Simulation summary

Na2AgI3 (space group Immm)
functional: LDA
remark: doubtful: it includes the strain energy of another functional's geometry
formation enthalpy: -1.1 eV per atom

WMnMoAl (space group F-43m), in the WMnFeAl lattice
functional: LDA
net spin moment: 0.0 μB/atom

SrLaAg2Si2 (space group P-3m1)
functional: PBEsol
C33: 70.37 GPa
C44: 36.36 GPa
direction-averaged Drude plasma frequency: 3.109 eV
Drude plasma frequency for light polarized in the basal plane: 3.721 eV
bare c-axis plasma frequency ωp,c: 1.143 eV
orientationally averaged ρλ figure of merit: 25.43 10⁻¹⁶ Ω m²

Pb2SiGe2C (space group P3m1)
functional: r2SCAN
cell volume per atom: 24 Å3/atom

In2O3 (space group R-3), +1.5% [11-20]/[1-100] shear strain
functional: r2SCAN
average distance from each atom to its closest neighbor: 2.118 Å
shortest In nearest-neighbour distance: 2.099 Å
longest In–neighbour distance in the first coordination sphere: 2.345 Å

PdAg2Sn4 (space group R-3m)
functional: r2SCAN
cell volume per atom: 23 Å3/atom

La2Ir2Zn (space group Immm)
functional: HSE06
remark: doubtful: it includes the strain energy of another functional's geometry
formation enthalpy: -0.7 eV per atom

HfTaNbAu (space group I4/mmm)
functional: PET-OMat-S (machine-learned potential)
bulk modulus: 153 GPa

defect chalcopyrite ZnGa2Se4
functional: PBEsol
cell volume per atom: 24 Å3/atom

MgCd4Te5 (space group I-4m2)
functional: HSE06
unit-cell parameter a: 4.630 Å
c-axis lattice parameter: 32.67 Å
density ρ: 5.273 g/cc
average distance from each atom to its closest neighbor: 2.829 Å
shortest Te nearest-neighbour distance: 2.802 Å
longest Te–neighbour distance in the first coordination sphere: 2.844 Å

Ba2Sr4Ni2SO7 (space group P-1)
functional: PBEsol
density ρ: 5.228 g/cc
average distance from each atom to its closest neighbor: 2.195 Å
unit-cell parameter a: 6.850 Å
unit-cell edge length b: 6.922 Å
c-axis lattice parameter: 6.951 Å
average distance between each O atom and its closest neighbour: 1.931 Å

Zn2Cd3HgO6 (space group P1)
functional: HSE06
me*: 0.14 m_0

Ge2Si (space group Imm2), under uniaxial strain of -1.5% in the [001] direction
functional: r2SCAN
strain energy: 1.848 meV atom⁻¹
tension-positive uniaxial stress: -1.709 GPa

RbScTe2 (space group R-3m)
functional: PBEsol
bulk modulus: 33 GPa

MgHg2Zn3Te6 (space group P3m1)
functional: PBEsol
calculated lowest direct bandgap: 0.312 eV

LaZn3Si (space group I4mm)
functional: HSE06
cell volume per atom: 19 Å3/atom

MgAuPtAl (space group F-43m)
functional: HSEsol
calculated electronic band gap: 0.0 eV

In2S2Se (space group Cc)
functional: HSE06
cell volume per atom: 29 Å3/atom

Hf2Si3C5 (space group I-4m2)
functional: r2SCAN+rVV10
electronic density of states near the Fermi level (within about 0.2 eV): 0.055 states/eV per atom

Al5Zn (space group P-6m2)
functional: PET-MAD-S 1.6 (machine-learned potential)
C44: 6.73 GPa
Poisson's ratio (Voigt–Reuss–Hill average): 0.399

Zr4InGa (space group C2/m)
functional: vdW-DF3-opt1
electronic density of states near the Fermi level (within about 0.2 eV): 0.760 states/eV per atom

CaZnGeSe4 (space group I-4)
functional: LDA
me*: 0.28 m_0

SnS (space group Cmc2_1)
functional: HSE06
calculated electronic band gap: 1.4 eV
observed: SnS (orthorhombic, distorted NaCl): band gap = 1.09 eV (300 K, direct)

AlB4N5 (space group Imm2)
functional: PET-OMat-S (machine-learned potential)
remark: without LO-TO splitting
highest Γ-point phonon frequency: 1117 cm⁻¹

Sr2HgI4 (space group R-3m)
functional: r2SCAN+rVV10
hole effective mass (harmonic mean over directions): 0.948 m_0

2H-SiGe
functional: WC
calculated electronic band gap: 0.3 eV
observed: Si0.5Ge0.5 (alloy, amorphous): optical gap = 1.43 eV (film, hydrogenated a-Si,Ge:H, about 50 at.% Ge, magnetron sputtered, Tauc plot)

ZrTiPt2Cu2In2 (space group P-4m2)
functional: SG4
calculated electronic band gap: 0.0 eV

MoB (space group I4_1/amd), (100) in-plane biaxial strain of +1.6%
functional: OFR2
electronic density of states near the Fermi level (within about 0.2 eV): 0.348 states/eV per atom
strain energy: 9.830 meV atom⁻¹
mean biaxial stress (tension positive): 9.548 GPa

SnGeSeTe (space group Pm)
functional: PBEsol
remark: without LO-TO splitting
highest Γ-point phonon frequency: 166 cm⁻¹

ScAlSi (space group P-62m)
functional: SG4
cell volume per atom: 17 Å3/atom

MgZr4Ag (space group P4/mmm)
functional: BEEF-vdW
electronic density of states near the Fermi level (within about 0.2 eV): 1.020 states/eV per atom

Ba4MgAl (space group P4/mmm), in the Ba4MgIn lattice
functional: PBEsol
electronic density of states near the Fermi level (within about 0.2 eV): 0.903 states/eV per atom